Simulation summary

Compound, Space group, System, Functional, Remark, Result
amorphous oxide with a metal composition of In:Ga:Zn = 10:1:1, -, "O atom (neighbours Zn at 1.98 Å (which has 5 O), In at 2.19 Å (5 O), In at 2.24 Å (6 O), In at 2.37 Å (6 O); 2.38 Å from the defect) at an O vacancy (charge +2; the missing O was bonded to 2 In and 1 Zn; nearest metals In at 2.1 Å, Zn at 2.2 Å, In at 2.6 Å, In at 3.3 Å and In at 3.4 Å), 1 eV broadening, energy scale calibrated to ZnO's measured peak", LAK with a full core hole on r2SCAN geometries, not checked against measurements; a learned potential made the glass, peak cross-section of the O K-edge absorption (1st of 2 peaks) 0.97 Mb; peak cross-section of the O K-edge absorption (2nd of 2 peaks) 0.81 Mb
hexagonal La2O3, P-3m1, interstitial P, HSE06, the guest may have taken a host atom's site; this charge state isn't settled, "distance from the P atom to its nearest neighbour, La (charge -3) 2.74 Å"
gaseous methoxo(methyl)bis(methylcyclopentadienyl)hafnium (Hf(MeCp)2Me(OMe)), -, "C atom (bonded to H, 2 C and Hf; C-C 1.42 Å, C-Hf 2.50 Å; one of 4 alike), isolated molecule", PBEsol ΔSCF on r2SCAN+rVV10 geometries, "its lab check passed, but lacked some of these elements", "core-level C 1s binding energy (from the vacuum level, calibrated to one measured line) 289.86 eV; core-level C 1s binding-energy shift (relative to C bonded to 4 H in gaseous CH4) -0.98 eV"
gas-phase reaction e + Ru(OAc)₃ → Ru(OAc)₂ + OAc⁺ + 2e with rearrangement of the cation, -, -, PBE0-D3(BJ)//ωB97X-D3(BJ), not checked against measurements, thermochemical threshold energy at 0 K 11.02 eV
gas-phase ion-pair formation e⁻ + Mo(EtCp)(CO)(NO) → Mo(EtCp)(CO)⁺ + NO⁻ + e⁻, -, -, B2GP-PLYP-D3(BJ)//ωB97X-D3(BJ), not checked against measurements, thermochemical threshold energy at 0 K 10.16 eV
pyrite-type rhodium ditelluride, -, r2SCAN structure, r2SCAN + spin-orbit coupling + Boltzmann transport with a constant relaxation time, the same calculation in r2SCAN missed its lab check on Hall coefficients for a constant mean free path, ordinary weak-field Hall coefficient at 295 K (negative if electron-like) -3.69 ×10⁻¹⁰ m³/C
single gas-phase pair of neutral Ca and Os atoms, -, "lowest electronic state found, head-on collision, by centre-of-mass energy", scalar-relativistic PBE0, "not checked against measurements; lacks spin-orbit coupling, which matters here", distance of closest approach (at 1 eV) 1.807 Å; distance of closest approach (at 3 eV) 1.692 Å; distance of closest approach (at 10 eV) 1.507 Å; distance of closest approach (at 30 eV) 1.308 Å; distance of closest approach (at 100 eV) 1.063 Å
BN, F-43m, "P on B's site, neutral, 1e20 defects/cm³", PBEsol (partly with r2SCAN force constants) + T-matrix and Boltzmann transport, "the same calculation in r2SCAN missed its lab check; from a small supercell, whose images affect the defect strongly", lattice thermal conductivity at 200 K 659 W/(m K); lattice thermal conductivity at 400 K 301 W/(m K); lattice thermal conductivity at 600 K 249 W/(m K)
CH₃O* → CH₃* + O* on Ru(0001), -, -, harmonic transition-state theory on RPBE//rev-vdW-DF2, -, "log10 of the forward rate constant in s⁻¹ (200 °C) -0.3; log10 of the forward rate constant in s⁻¹ (300 °C) 2.1; log10 of the forward rate constant in s⁻¹ (400 °C) 3.7; log10 of the backward rate constant in s⁻¹ (300 °C, per site at unit coverages) -5.3"
gas-phase reaction Hf(MeCp)2(CH3)2 + cyclo[NHSiH2NHSiH2] → Hf(cyclo[NSiH2NHSiH2])(MeCp)(CH3)2 + MeCpH, -, second reactant: a molecular model of a silazane ring of two Si; surface modeled: silicon nitride; MeCpH: 1-methylcyclopentadiene, r2SCAN-D4//ωB97X-D3(BJ), not checked against measurements; a structure keeps a stray imaginary mode, "activation enthalpy at 298 K (from separated reactants, singlet path) 105.6 kJ/mol"
an isolated pair of neutral Ni and Cd atoms, -, "lowest electronic state found, relative to the separate atoms", scalar-relativistic PBE0, not checked against measurements, interaction energy (1.3 Å apart) 39.25 eV; interaction energy (1.4 Å apart) 25.06 eV; interaction energy (1.5 Å apart) 16.02 eV; interaction energy (1.6 Å apart) 10.22 eV; interaction energy (1.8 Å apart) 3.910 eV; interaction energy (2 Å apart) 1.005 eV
a-HfO₂ (6.7 OH/nm²), -, "H2O adsorbed on a full inhibitor layer of benzenethiol (bound by PhSH + OH* → C6H5S* + H2O; 4.2 per nm²), 1.19 nm² cell, gas at 10 Pa", transition-state theory on ωB97M-V//r2SCAN+rVV10, r2SCAN+rVV10 missed its lab check on layers' densities and losses; one patch of a glass that a learned potential made, "log10 of the equilibrium fractional coverage by the intact molecule, ignoring reactions (250 °C) -1.8"
single gas-phase pair of neutral Zn and Nb atoms, -, "lowest electronic state found, head-on collision, by centre-of-mass energy", scalar-relativistic PBE0, not checked against measurements, distance of closest approach (at 1000 eV) 0.608 Å; distance of closest approach (at 3000 eV) 0.4298 Å
wurtzite AlN with In on 16.7% of the cation sites, -, "(0001) film at +3% biaxial strain, one quasi-random Al40In8N48 cell, uniform polarization reversal through the layered hexagonal structure", HSE06 on r2SCAN+rVV10 geometries, not checked against measurements, switching barrier 301.4 meV per formula unit
ordered In₀.₁₂₅Al₀.₈₇₅N, No. 8, "point defect Coᵢ, an ordered alloy", HSE06, a lower state may be missing; less sure for a partly filled d or f shell; the host's gap may be too narrow; this method missed its lab check, transition level above valence band (+3/+2) 0.46 eV; transition level below conduction band (+3/+2) 4.09 eV; transition level above valence band (+2/+1) 1.45 eV; transition level below conduction band (+2/+1) 3.10 eV; transition level above valence band (+1/0) 3.93 eV; transition level below conduction band (+1/0) 0.62 eV
gas-phase ion-pair formation e⁻ + Pd(allyl)(NH2) → Pd(NH2)⁻ + allyl⁺ + e⁻, -, -, r2SCAN-D4//ωB97X-D3(BJ), not checked against measurements, thermochemical threshold energy at 0 K 9.91 eV
β-silicon nitride, -, point defect Mnᵢ, HSE06, a lower state may be missing; this method missed its lab check on levels, emission width at 300 K (electron capture at charge +2) 0.55 eV
HF attack on a Si(NH₂)₃-N(CH₃)₂ cluster representing SiCN with Si–N bond rupture in aqueous medium, -, "3 further explicit waters, etchant at 1 mol/L, associative path", ωB97M-V/C-PCM//B3LYP-D4, this method missed its lab check; the change with temperature is unreliable; ωB97M-V's Si-N barriers are far below those from measured etch rates, "log10 of the Eyring rate per bond in s⁻¹ (80 °C, 1 mol/L of etchant) 9.4"
interstitial H near the interface of SiO2 on Si(001) under 1.5% biaxial compression, -, "0.5 Å into the amorphous SiO2 from interface 1, bonded to 1 Si at charge +1, bonded to 1 Si at charge -1", r2SCAN, one site in one model; one charge is only metastable; a lower state of another sort isn't counted; the same calculation in HSE06 missed its lab check, transition level above valence band of Si (+1/-1) 1.07 eV
otherwise Cl-covered Si(001)-2×1, -, "reaction Si3H8(g) → SiH(SiH3)2* + H* (dissociative adsorption) at the two atoms of one dimer (bare Si and bare Si), 2.36 nm² cell", RPBE//r2SCAN+rVV10, r2SCAN+rVV10 missed its lab check on barriers, activation barrier (from the adsorbed state) 0.18 eV; transition-state energy (relative to the separated reactants) 0.44 eV; reverse barrier 1.69 eV; overall barrier (largest rise from any state to a later one) 0.44 eV
H interstitial defect in a low-density amorphous InGaZnO₄ network (4.75 g cm⁻³), -, mean over sites, HSE06 (relaxed in HSE06), a learned potential made the glass; not checked against measurements; in r2SCAN it would probably ionise first at some sites, "lowest single-hop barrier (charge -1, H moves among the metals) 0.70 eV"
amorphous In-Ga-Zn oxide (In:Ga:Zn = 4:1:1), -, "In atom (bonded to 5 O; 3.71 Å from the defect) at an O vacancy (charge +2; the missing O was bonded to 3 In and 1 Zn; nearest metals In at 2.3 Å, In at 2.4 Å, In at 2.4 Å, Zn at 2.7 Å and Ga at 3.6 Å)", HSE06 on r2SCAN geometries, "such values missed their lab check, which had only other elements; a learned potential made the glass; includes a lasting rearrangement of the glass", quadrupole coupling C_Q of ¹¹⁵In 213 MHz
Al(CH₃CH(CH₂)CH₃)3* + ScI₃* → Al(CH₃CH(CH₂)CH₃)3I* + ScI₂* on the Al/Sc-terminated Al₃Sc(111) surface, -, -, rev-vdW-DF2, this method puts whole depositions too far uphill; an adsorbate has partly split, reaction energy (each species adsorbed separately) 1.04 eV
Br⁻ + IrCl₂⁺ ion-pair channel of gas-phase IrCl₂Br under electron impact, -, -, PBE0-D3(BJ)//ωB97X-D3(BJ), not checked against measurements, thermochemical threshold energy at 0 K 8.64 eV